compound & space group & theory & electron effective mass m* [m_0] \\
\hline
CaRb₂H₂Cl₂ & #123 & PBE+D3(BJ) & 0.88 \\